1. a-InGaZnO₄ at a low density of 5.53 g/cm³, O atom (of a hydroxyl; neighbours Ga at 1.90 Å (which has 4 O), Ga at 1.97 Å (6 O); H at 1.021 Å; 1.02 Å from the defect) at interstitial H (charge -1; as a hydroxyl; nearest metals Ga at 2.4 Å, Ga at 2.5 Å, Zn at 2.5 Å, Zn at 2.7 Å and In at 2.9 Å): r²SCAN (remark: not checked against measurements; a learned potential made the glass; metals trap two of the electrons, and in HSE06 such forms are almost never as stable as charge +1; includes a lasting rearrangement of the glass; without the cell's charged background, about 0.2 eV higher per unit of positive charge; with the core hole its sign may differ) initial-state O 1s binding-energy shift (relative to its element's mean in the defect-free film) 0.42 eV, initial-state O 1s binding-energy shift (relative to the same atom without the defect) 0.89 eV
2. Ir in Fm-3m, La migration by the vacancy mechanism, on Ir's site, paired with a vacancy of Ir: RPBE on r2SCAN geometries (remark: not checked against measurements) migration barrier (in all three dimensions) 2.28 eV, top of the highest hop in which the guest moves (above the lowest guest-vacancy pair) 2.28 eV
3. interstitial O at the 104° (2 -3 5)/(-1 0 -1) asymmetric grain boundary in MnP-type NiSi, site ranked 111 of 156 by stability with a machine-learned interatomic potential (1 = most stable), 0.79 solute atoms/nm²: LAK + Landauer transport (remark: the same calculation in r2SCAN missed its lab check on pure metals' clean boundaries; may depend on the cell's size; may not be converged) specific resistance added to the clean boundary's 0.19 fΩ m², specific resistance 2.20 fΩ m², mean electron reflection probability (incident from the (2 -3 5) grain) 55.1 %, mean electron reflection probability (incident from the (-1 0 -1) grain) 58.2 %, Landauer conductance per area 0.2579 ×10¹⁵ S/m²
4. parallel PtSe₂-on-HfS₂ heterobilayer sliding from the AbC AbC to the AbC BcA configuration, registry given bottom first, anions in caps, strained to a shared lattice constant a: r2SCAN+rVV10 (remark: not checked against measurements) sliding barrier (out of AbC AbC stacking) 20.84 meV per unit cell, sliding barrier per area (out of AbC AbC stacking) 1.799 meV/Å², sliding barrier (out of AbC BcA stacking) 10.01 meV per unit cell, peak interlayer shear stress (out of AbC AbC stacking) 406 MPa